DFT results

Hf3PdCoPtAl3 (space group P-6); PET-OMat-S (machine-learned potential); incompressibility 141 GPa